Simulation summary

1. a regular Si-O bond near the interface of SiO2 on Si0.75Ge0.25(001) strained to Si, 0.8 Å into the amorphous SiO2 from interface 1, total charge 0, reaction: Si-O + H2O → Si-OH + H-O: r2SCAN+rVV10 + transition-state theory with a kT/h prefactor (remark: one path at one site in one model; the bonds that change differ from those named; not checked against measurements) log10 of the zero-point-corrected forward rate per second (at 125 °C) -12.4, log10 of the zero-point-corrected forward rate per second (at 400 °C) -1.8, log10 of the zero-point-corrected reverse rate per second (at 125 °C) 7.1, log10 of the zero-point-corrected reverse rate per second (at 400 °C) 9.7
2. bare, unpassivated (10-10) GaN, Cl atom (in CH3AlCl; bonded to Al, and to Ga of the surface) of reacted AlMe2Cl (split into CH3AlCl (on Ga and N) and CH3 (on Ga)), adsorbed at a surface density of 1.01 × 10¹⁴ per cm²: HSE06 ΔSCF on r2SCAN+rVV10 geometries (remark: its lab check passed, but had no case like this; other products may be lower) core-level Cl 2p3/2 binding energy (from the vacuum level of the adsorbate-free surface, calibrated to one measured line) 204.42 eV
3. cubic NbC (Fm-3m, No. 225), diffusion of interstitial Si: r2SCAN (remark: not checked against measurements) migration barrier (in all three dimensions) 3.04 eV, solution energy at the highest saddle (against bulk Si) 9.08 eV
4. freestanding (01-12)-oriented α-Al2O3 (corundum structure, R-3c) film 8 cation layers thick, clean 2×2 slab cell, 1 La replacing Al per 97 Å² cell, dopants one cation layer below the surface, indices w.r.t. the 4.8 × 4.8 × 13.0 Å cell: PBEsol on r2SCAN+rVV10 geometries (remark: not checked against measurements) solution energy (taking up hexagonal La2O3 and giving off corundum) 2.880 eV per La, change on doping in the vacuum-level step (face near the dopants minus far face) 0.15 eV